HSE06+D3 gives S3Ti (P2_1/m, no. 11) a shortest center-to-vertex distance in the Ti coordination polyhedron of 2.439 Å and a largest Ti–ligand distance in the first coordination shell of 2.631 Å.
r2SCAN+D3(BJ) gives S6SnTaTi (P3m1, no. 156) (under uniaxial strain of +1% in the [11-20] direction, other dimensions fixed) (remark: doubtful: the cell may not be fully relaxed) a shortest center-to-vertex distance in the Ti coordination polyhedron of 2.431 Å and a largest Ti–ligand distance in the first coordination shell of 2.447 Å.
DFT (r2SCAN) predicts that Mn2Ti7 (C2/m, no. 12) has a shortest center-to-vertex distance in the Ti coordination polyhedron of 2.471 Å and a largest Ti–ligand distance in the first coordination shell of 3.040 Å.
DFT (r2SCAN) predicts that Co2Ti5 (C2/c, no. 15) has a shortest center-to-vertex distance in the Ti coordination polyhedron of 2.301 Å and a largest Ti–ligand distance in the first coordination shell of 3.059 Å.
DFT (r2SCAN) gives CdCu3Ti8 (C2/m, no. 12) a shortest center-to-vertex distance in the Ti coordination polyhedron of 2.696 Å and a largest Ti–ligand distance in the first coordination shell of 3.038 Å.
r2SCAN+D3(BJ) gives S5Se5Sn3Ti2 (Cm, no. 8) a shortest center-to-vertex distance in the Ti coordination polyhedron of 2.333 Å and a largest Ti–ligand distance in the first coordination shell of 2.705 Å.
DFT (r2SCAN) predicts that TiCr5Ga2 (P-4m2) (+3% uniaxial strain along [100], other dimensions held) has a shortest center-to-vertex distance in the Ti coordination polyhedron of 2.272 Å and a largest Ti–ligand distance in the first coordination shell of 2.309 Å.
DFT (r2SCAN) gives CHfSiTi (Pm, no. 6) a shortest center-to-vertex distance in the Ti coordination polyhedron of 2.139 Å and a largest Ti–ligand distance in the first coordination shell of 2.421 Å.
r2SCAN+D3(BJ) gives Br6HfTi (P-31m, no. 162) (biaxially strained by +4.5% in the (11-20) plane, cell otherwise fixed) (remark: doubtful: the run may have ended in a false, metastable or unconverged electronic or spin state) a shortest center-to-vertex distance in the Ti coordination polyhedron of 2.632 Å and a largest Ti–ligand distance in the first coordination shell of 2.636 Å.
DFT (r2SCAN) gives Ag4Pd2Ti (C2/m, no. 12) a shortest center-to-vertex distance in the Ti coordination polyhedron of 2.651 Å and a largest Ti–ligand distance in the first coordination shell of 2.974 Å.